| Compound | Space group | Functional | Computed least direct gap [eV] |
|---|---|---|---|
| AmTiSbO6 | No. 149 | HSE06 hybrid DFT | 3.17 |